Calculated properties

GGA-PBEsol run on AlGaO6Sc2 in No. 146, biaxially strained by +3% in the (0001) plane finished: hole eff. mass (directional harmonic avg.) = 1.051 m0, elastic strain energy = 23.15 meV per atom, mean biaxial stress (tension positive) = 11.90 GPa
r²SCAN run on CdTe2Zn in No. 156 finished: hole eff. mass (directional harmonic avg.) = 0.261 m0
GGA-PBE run on LuYAl2O6 in P4/mmm finished: hole eff. mass (directional harmonic avg.) = 0.750 m0
DFT-LDA run on GaN3ScY in No. 156 finished: hole eff. mass (directional harmonic avg.) = 0.606 m0
GGA-PBEsol run on Al2N4ScY in No. 10 finished: hole eff. mass (directional harmonic avg.) = 0.457 m0
rSCAN run on AlLaO6ScY in No. 146 (remark: doubtful) finished: hole eff. mass (directional harmonic avg.) = 1.980 m0
DFT-LDA run on Hf3ZrO8 in P-4m2 (remark: doubtful) finished: hole eff. mass (directional harmonic avg.) = 1.129 m0
GGA-PBE run on CdMgO4Zn2 in No. 8, biaxially strained by -1% in the (001) plane finished: hole eff. mass (directional harmonic avg.) = 0.584 m0, elastic strain energy = 1.486 meV per atom, mean biaxial stress (tension positive) = -1.471 GPa
revTPSS run on SnS2 in I-42d (remark: doubtful: it relaxed to a cell whose proportions differ from the given one's by over 8%) finished: hole eff. mass (directional harmonic avg.) = 0.700 m0
r²SCAN run on AsGa2In2P3 in No. 160, -3% [0001] uniaxial strain finished: hole eff. mass (directional harmonic avg.) = 0.193 m0, elastic strain energy = 9.213 meV per atom, uniaxial tensile stress (negative in compression) = -4.098 GPa
GGA-PBEsol run on β-Si3N4 in P63/m, -1% biaxial strain in the (10-10) plane finished: hole eff. mass (directional harmonic avg.) = 1.019 m0, elastic strain energy = 3.226 meV per atom, mean biaxial stress (tension positive) = -4.843 GPa
r²SCAN run on potassium hexabromoselenate in No. 225, +1% [110] uniaxial strain (remark: doubtful) finished: hole eff. mass (directional harmonic avg.) = 1.079 m0
DFT-LDA run on CdIn4O8Zn in No. 216 (remark: doubtful) finished: hole eff. mass (directional harmonic avg.) = 1.640 m0
DFT-LDA run on CdPbTe2 in P3m1 (remark: doubtful) finished: hole eff. mass (directional harmonic avg.) = 0.414 m0
GGA-PBEsol run on Li2NbO6Ta in No. 146, -0.8% [0001] uniaxial strain finished: hole eff. mass (directional harmonic avg.) = 1.911 m0
GGA-PBE run on Hg3PbS6Zn2 in No. 156 (remark: doubtful: the gap is so narrow that the bands may be inverted) finished: hole eff. mass (directional harmonic avg.) = 0.277 m0
GGA-PBE run on NbO6ScSr2 in No. 25 finished: hole eff. mass (directional harmonic avg.) = 1.549 m0
MS2 run on pyrochlore lutetium titanate finished: hole eff. mass (directional harmonic avg.) = 1.182 m0
GGA-PBE run on AgAu3S2 in C2/m (remark: doubtful: the gap is so narrow that the bands may be inverted) finished: hole eff. mass (directional harmonic avg.) = 1.683 m0
GGA-PBEsol run on PbCdSe2O6 in Pm (remark: doubtful) finished: hole eff. mass (directional harmonic avg.) = 1.561 m0
GGA-PBE run on Ga2AlP3 in P63mc finished: hole eff. mass (directional harmonic avg.) = 0.289 m0
GGA-PBE run on PbS2Sn, atomically thin sheet, ε_biax = -0.75% in plane finished: hole eff. mass (directional harmonic avg.) = 0.328 m0, elastic strain energy = 0.947 meV per atom, average in-plane stress σ2D (+ tensile, − compressive) = -0.419 N/m
vdW-DF2 run on Sc4InAlN6 in Cm finished: hole eff. mass (directional harmonic avg.) = 0.763 m0
PBE+D3(BJ) run on BiS3Sb in No. 5, biaxially strained by +3.6% in the (100) plane (remark: doubtful: it relaxed to a cell whose proportions differ from the given one's by over 8%) finished: hole eff. mass (directional harmonic avg.) = 0.737 m0, elastic strain energy = 12.54 meV per atom, mean biaxial stress (tension positive) = 2.120 GPa